Calculated properties

HSE06 run on MoWCoNi2Si4 (C2, No. 5), ordered C2 structure with 100% unlike-atom pairs (remark: doubtful: it includes the strain energy of another functional's geometry) finished: formation energy = 0.0 eV per atom
r²SCAN+D3(BJ)-ATM+SOC run on ZrTeFI (R3m), R3m order with 55% unlike pairs (remark: doubtful: it includes the strain energy of another functional's geometry) finished: formation energy = -1.9 eV per atom
HSE06 run on Mg3P2 (magnesium phosphide) (C2/m, No. 12) (remark: doubtful: two programs disagree under PBEsol) finished: formation energy = -0.7 eV per atom; vs experiment: Mg3P2 (cubic, Ia-3): formation enthalpy = -466 kJ/mol
HSE06 run on Zr4N2SbS (P-6m2, No. 187) finished: formation energy = -1.5 eV per atom